{"formula": "Sr2AsCl", "sg": "#166", "case": "(11-20) surface plane, 6.7 Å film", "xc": "r2SCAN+SOC", "EA [eV]": 2.65}
{"formula": "FeBe12", "sg": "#139", "case": "neutral vacancy on the Fe sublattice (V_{Fe}), 52-atom cell, Be-rich", "xc": "MACE-MPA-0 (machine-learned potential)", "energy of formation [eV]": 1.93}
{"formula": "AcHO2", "sg": "#11", "case": "(100) surface plane, 13.0 Å film", "xc": "r2SCAN+D3(BJ)-ATM", "remark": "doubtful: it includes the strain energy of another functional's geometry", "surface energy per unit area [J m⁻²]": 0.65}
{"formula": "Y2GaTe", "sg": "R-3m", "xc": "r²SCAN", "c13 [GPa]": 45.56, "c33 [GPa]": 109.8, "c44 [GPa]": 53.21, "Poisson's ratio (Hill)": 0.289, "aggregate compressional wave velocity VP [km/s]": 4.248, "aggregate shear-wave velocity VS [km/s]": 2.314}
{"formula": "GaCuPt2Sr", "sg": "#119", "case": "Ag substitutional on Cu (Ag_{Cu}), 1 in 5", "xc": "r²SCAN", "substitution energy E_sub [eV]": 0.32}
{"formula": "CaFeSbO5", "sg": "C2/c", "case": "Ni substituting for Fe, 1 in 4", "xc": "PBEsol", "total magnetic moment per cell [Bohr magnetons]": 2, "maximum local spin moment [Bohr magnetons]": 3.639}
{"formula": "CdI2-type ZrTe2", "xc": "TASK", "DOS near EF (about ±0.4 eV) [states/eV per atom]": 0.161}
{"formula": "Hf2NbVN4", "sg": "Cm", "case": "neutral N vacancy (next to 4 Hf, 1 Nb and 1 V), 32-atom cell", "xc": "PBEsol+DMFT", "largest local d moment surviving at long times in the paramagnet [Bohr magnetons]": 0.555, "largest instantaneous d-shell magnetic moment [Bohr magnetons]": 1.846}
{"formula": "ordered Hg0.5Zn0.5S0.75Te0.25", "sg": "#156", "case": "(11-20) surface plane, 8.1 Å film", "xc": "r²SCAN", "surface energy per unit area [J m⁻²]": 0.10}
{"formula": "InZn12", "sg": "#12", "case": "neutral In-on-Zn antisite (In_{Zn}) (site 3 of 3), 26-atom cell, In-rich", "xc": "HSE06", "remark": "doubtful: it includes the strain energy of another functional's geometry", "energy of formation [eV]": 0.54}
{"formula": "ZnHg5S6", "sg": "#156", "case": "Ag substitutional on Hg (Ag_{Hg}) (site 2 of 5), 1 in 20", "xc": "r²SCAN", "remark": "doubtful: the moment doesn't fit the electron count, so bands are partly filled on this k-mesh", "total magnetic moment per cell [Bohr magnetons]": 0.545, "maximum local spin moment [Bohr magnetons]": 0.076}
{"formula": "YTe2", "sg": "C2/m", "xc": "r²SCAN", "atomic volume [Å³ per atom]": 30.9}
{"formula": "UHg2", "sg": "P6/mmm", "case": "(11-20) surface, 5.1 Å film", "xc": "optB86b-vdW+SOC", "WF [eV]": 4.26}
{"formula": "Ni2ZrLaGe2", "sg": "#164", "case": "neutral Ni-on-La antisite (Ni_{La}), 24-atom cell, from the pure elements", "xc": "HSE06", "remark": "doubtful: it includes the strain energy of another functional's geometry", "energy of formation [eV]": 4.07}
{"formula": "WUB4", "sg": "#65", "case": "Hf substitutional on U (Hf_{U}), 1 in 4", "xc": "PBEsol", "a [Å]": 7.297, "cell parameter along the b axis [Å]": 9.303, "lattice constant c [Å]": 3.570, "doped-site bond distance d_avg, averaged over the 18 nearest neighbours [Å]": 2.776, "change in average atomic volume [%]": -1.381}
{"formula": "Rb2Te5", "sg": "#12", "xc": "r²SCAN", "atomic volume [Å³ per atom]": 40.3}
{"formula": "ordered Hf0.5Zr0.5V2", "sg": "#216", "xc": "rVV10", "DOS near EF (about ±0.4 eV) [states/eV per atom]": 1.984}
{"formula": "AlAgCoTi", "sg": "#99", "xc": "PBEsol", "bulk modulus B [GPa]": 145}
{"formula": "Pb3Li8", "sg": "#12", "xc": "r2SCAN+rVV10+SOC", "formation energy from the elements [eV/atom]": -0.41}
{"formula": "Sr2RuGa", "sg": "R3m", "case": "neutral Sr vacancy (site 1 of 2), 28-atom cell", "xc": "HSE06", "DOS near EF (about ±0.4 eV) [states/eV per atom]": 0.550}
{"formula": "KBaSb", "sg": "F-43m", "case": "Te substituting for Sb, 1 in 8", "xc": "PBEsol", "remark": "doubtful", "substitution energy E_sub [eV]": -0.74}
{"formula": "HfZrCN", "sg": "I-4m2", "case": "B substituting for C, 1 in 8", "xc": "r2SCAN+SOC", "remark": "doubtful: it includes the strain energy of another functional's geometry", "substitution energy E_sub [eV]": 0.89}
{"formula": "SnNi2Zr", "sg": "#225", "case": "(110) surface plane, 11.0 Å film", "xc": "PBEsol", "surface energy per unit area [J m⁻²]": 1.69}
{"formula": "tetragonal Rh2MnSb", "case": "(100) surface plane, 6.1 Å film", "xc": "PBEsol+DMFT", "largest local d moment surviving at long times in the paramagnet [Bohr magnetons]": 4.097, "largest instantaneous d-shell magnetic moment [Bohr magnetons]": 4.165}